β-ZrF₄(100) with one ZrF₄ adunit, reaction Zr* + 4 F* + 3 H(Me2amd)(g) → ZrF(Me2amd)3(g) + 3 HF(g) (Me2amd = N,N'-dimethylacetamidinate) at the added Zr atom (originally bonded to 6 F), 1.54 nm² cell by ωB97M-V//r2SCAN+rVV10 (remark: r2SCAN+rVV10 missed its lab check on which materials etch) => overall reaction energy per atom removed 3.34 eV
In₂O₃ bulk phase (Ia-3), etch reaction 1/2 In2O3(s) + 3 HCl(g) + en(g) → InCl3(en)(g) + 1.5 H2O(g) (en = ethylenediamine) by RPBE//r2SCAN+rVV10 (remark: only r2SCAN+rVV10 has a lab check's verdict; the last uptake includes an O atom's return to its site) => overall reaction energy per atom removed -2.41 eV
InF₃ bulk phase (R-3c), etch reaction InF3(s) + Hhfac(g) → InF2(hfac)(g) + HF(g) by RPBE//r2SCAN+rVV10 (remark: only r2SCAN+rVV10 has a lab check's verdict) => overall reaction energy per atom removed 1.46 eV
ScF₃(100) at its fivefold site, reaction Sc* + 3 F* + NH3(g) → Sc vacancy + ScF3(NH3)(g) at a top Sc atom (originally bonded to 5 F), 1.62 nm² cell by HSE06-D3(BJ)//r2SCAN+rVV10 (remark: not checked against measurements; the vacancy's form may be peculiar to r2SCAN+rVV10) => overall reaction energy per atom removed 4.35 eV
α-AlF₃(011̄2) at its fivefold-coordinated site, reaction Al* + 3 F* + 2 CO(g) → Al vacancy + AlF3(CO)2(g) at a top Al atom (originally bonded to 5 F), 1.92 nm² cell by r2SCAN+rVV10 (remark: not checked against measurements) => overall reaction energy per atom removed 4.52 eV
LiF bulk phase (Fm-3m), etch reaction LiF(s) + 2 NH3(g) → LiF(NH3)2(g) by r2SCAN+rVV10 => overall reaction energy per atom removed 1.36 eV
CaF2(111), reaction Ca* + 2 F* + 2 CH4(g) → Ca vacancy + Ca(CH3)2(g) + 2 HF(g) at a top Ca atom (originally bonded to 7 F), 1.52 nm² cell by ωB97M-V//r2SCAN+rVV10 (remark: r2SCAN+rVV10 missed its lab check on which materials etch) => overall reaction energy per atom removed 12.06 eV
CdF₂ (111) surface, reaction Cd* + 2 F* + Hhfac(g) → Cd vacancy + CdF(hfac)(g) + HF(g) at a top Cd atom (originally bonded to 7 F), 1.50 nm² cell by ωB97M-V//r2SCAN+rVV10 (remark: r2SCAN+rVV10 missed its lab check on which materials etch) => overall reaction energy per atom removed 4.22 eV
amorphous Al₂O₃ (7.2 F nm⁻²), reaction Al* + 3 F* + 3 CH4(g) → Al vacancy + Al(CH3)3(g) + 3 HF(g) at a top Al atom (originally bonded to 2 O and 2 F), 1.11 nm² cell by r2SCAN+rVV10 (remark: this method missed its lab check on which materials etch; one patch of a glass that a learned potential made; the surface is metastable, as it has a lower form) => overall reaction energy per atom removed 9.29 eV
MgF₂ (110) surface, reaction Mg* + 2 F* + 2 HNMe2(g) → Mg vacancy + Mg(NMe2)2(g) + 2 HF(g) at a top Mg atom (originally bonded to 5 F), 1.58 nm² cell by HSE06-D3(BJ)//r2SCAN+rVV10 (remark: r2SCAN+rVV10 missed its lab check on which materials etch) => overall reaction energy per atom removed 8.73 eV
HfF₄ (amorphous), reaction Hf* + 4 F* + 3 Al(CH3)3(g) → Hf vacancy + HfF(CH3)3(g) + 3 AlF(CH3)2(g) at a top Hf atom (originally bonded to 6 F), 1.39 nm² cell by HSE06-D3(BJ)//r2SCAN+rVV10 (remark: r2SCAN+rVV10 missed its lab check on which materials etch; one site of one small amorphous model) => overall reaction energy per atom removed 3.46 eV
bulk SnF4 (I4/mmm), etch reaction SnF4(s) + HCOOH(g) → SnF3(HCOO)(g) + HF(g) by HSE06-D3(BJ)//r2SCAN+rVV10 (remark: only r2SCAN+rVV10 has a lab check's verdict) => overall reaction energy per atom removed 1.57 eV
bulk Cu (Fm-3m), etch reaction Cu(s) + 2 HCl(g) + TMEDA(g) → CuCl2(TMEDA)(g) + H2(g) (TMEDA = tetramethylethylenediamine) by rev-vdW-DF2//r2SCAN+rVV10 (remark: only r2SCAN+rVV10 has a lab check's verdict) => overall reaction energy per atom removed -0.29 eV
MgCl₂ (101̄4) surface, reaction Mg* + 2 Cl* + NMe3(g) → Mg vacancy + MgCl2(NMe3)(g) at a top Mg atom (originally bonded to 5 Cl), 1.56 nm² cell by HSE06-D3(BJ)//r2SCAN+rVV10 (remark: not checked against measurements) => overall reaction energy per atom removed 2.09 eV
HfF₄ bulk phase (C2/c), etch reaction HfF4(s) + 4 CH4(g) → Hf(CH3)4(g) + 4 HF(g) by RPBE//r2SCAN+rVV10 (remark: only r2SCAN+rVV10 has a lab check's verdict) => overall reaction energy per atom removed 10.04 eV
chlorinated monoclinic HfO2(-111), with 9.2 Cl per nm², reaction Hf* + 4 Cl* + 3 CH4(g) → Hf vacancy + HfCl(CH3)3(g) + 3 HCl(g) at a top Hf atom (originally bonded to 4 O and 3 Cl), 1.31 nm² cell by r2SCAN+rVV10 (remark: this method missed its lab check on which materials etch; includes the strain of a crowded layer; may include a rearrangement of the surface) => overall reaction energy per atom removed 8.17 eV
LaF₃ (0001) surface, reaction La* + 3 F* + 2 SiCl4(g) → La vacancy + LaFCl2(g) + 2 SiFCl3(g) at a top La atom (originally bonded to 9 F), 1.33 nm² cell by rev-vdW-DF2//r2SCAN+rVV10 (remark: r2SCAN+rVV10 missed its lab check on which materials etch) => overall reaction energy per atom removed 4.55 eV
AgCl (100) surface, reaction Ag* + Cl* + NH3(g) → Ag vacancy + AgCl(NH3)(g) at a top Ag atom (originally bonded to 4 Cl), 1.81 nm² cell by r2SCAN+rVV10 (remark: not checked against measurements; the whole slab distorted, so it may not be the real surface) => overall reaction energy per atom removed 1.58 eV
exposed (100) plane of delta-phase ZnCl₂, reaction Zn* + 2 Cl* + 2 N2H4(g) → Zn vacancy + ZnCl2(N2H4)2(g) at a top Zn atom (originally bonded to 4 Cl), 1.82 nm² cell by RPBE//r2SCAN+rVV10 (remark: not checked against measurements) => overall reaction energy per atom removed -0.06 eV
CoCl2(10-14), reaction Co* + 2 Cl* + HI(g) → Co vacancy + CoClI(g) + HCl(g) at a top Co atom (originally bonded to 5 Cl), 1.49 nm² cell by rev-vdW-DF2//r2SCAN+rVV10 (remark: r2SCAN+rVV10 missed its lab check on which materials etch) => overall reaction energy per atom removed 1.92 eV
GaF3(01-12) at its fivefold site, reaction Ga* + 3 F* + 2 Sn(acac)2(g) → Ga vacancy + GaF(acac)2(g) + 2 SnF(acac)(g) at a top Ga atom (originally bonded to 5 F), 2.01 nm² cell by ωB97M-V//r2SCAN+rVV10 (remark: r2SCAN+rVV10 missed its lab check on which materials etch) => overall reaction energy per atom removed 3.07 eV
CuCl₂ (001) surface, reaction Cu* + 2 Cl* + 2 N2H4(g) → Cu vacancy + CuCl2(N2H4)2(g) at a top Cu atom (originally bonded to 4 Cl), 1.67 nm² cell by RPBE//r2SCAN+rVV10 (remark: not checked against measurements; a lower magnetic state may exist; its electronic state is in doubt) => overall reaction energy per atom removed -0.36 eV
NiCl₂ (101̄4) surface, reaction Ni* + 2 Cl* + CF3COOH(g) → Ni vacancy + NiCl(CF3COO)(g) + HCl(g) at a top Ni atom (originally bonded to 5 Cl), 1.44 nm² cell by rev-vdW-DF2//r2SCAN+rVV10 (remark: r2SCAN+rVV10 missed its lab check on which materials etch) => overall reaction energy per atom removed 3.20 eV
ZnO bulk phase (P63mc), etch reaction ZnO(s) + 2 Hacnac(g) → Zn(acnac)2(g) + H2O(g) (acnac = 4-iminopent-2-en-2-olate) by rev-vdW-DF2//r2SCAN+rVV10 (remark: only r2SCAN+rVV10 has a lab check's verdict) => overall reaction energy per atom removed 0.39 eV
CaO (100) surface, no adsorbates, reaction Ca* + 2 H(Me2amd)(g) → Ca vacancy holding 2 H + Ca(Me2amd)2(g) (Me2amd = N,N'-dimethylacetamidinate) at a top Ca atom (originally bonded to 5 O), 1.37 nm² cell by HSE06-D3(BJ)//r2SCAN+rVV10 (remark: r2SCAN+rVV10 missed its lab check on which materials etch) => overall reaction energy per atom removed 1.46 eV
HfOF₂ (amorphous), reaction Hf* + 4 F* + 3 HBr(g) → Hf vacancy + HfFBr3(g) + 3 HF(g) at a top Hf atom (originally bonded to 6 F), 1.39 nm² cell by RPBE//r2SCAN+rVV10 (remark: r2SCAN+rVV10 missed its lab check on which materials etch; one site of one small amorphous model) => overall reaction energy per atom removed 1.45 eV
Mo(110) (one adatom), reaction Mo* + 2 Hacac(g) → Mo(acac)2(g) + H2(g) at the added Mo atom (originally bonded to 4 Mo), 1.75 nm² cell by r2SCAN+rVV10 (remark: not checked against measurements) => overall reaction energy per atom removed 0.43 eV
ZnF₂ (110) surface, reaction Zn* + 2 F* + 2 Al(CH3)3(g) → Zn vacancy + Zn(CH3)2(g) + 2 AlF(CH3)2(g) at a top Zn atom (originally bonded to 5 F), 1.65 nm² cell by rev-vdW-DF2//r2SCAN+rVV10 (remark: r2SCAN+rVV10 missed its lab check on which materials etch) => overall reaction energy per atom removed 0.57 eV
fluorinated β-phase Ga₂O₃(010) with 11.6 F per square nanometre, reaction Ga* + 3 F* + H(Me2amd)(g) → Ga vacancy + GaF2(Me2amd)(g) + HF(g) (Me2amd = N,N'-dimethylacetamidinate) at a top Ga atom (originally bonded to 3 F and 2 O), 1.37 nm² cell by rev-vdW-DF2//r2SCAN+rVV10 (remark: r2SCAN+rVV10 missed its lab check on which materials etch; the surface is metastable, as it has a lower form) => overall reaction energy per atom removed 3.31 eV